Calculated properties

Q: What does perturbation theory (r²SCAN) give for La2ZnO4 (space group P42/ncm) (temperature: 900, bands: hse06, carriers: electrons, doping: 19)?
A: The ε∞ used in AMSET is 4.7.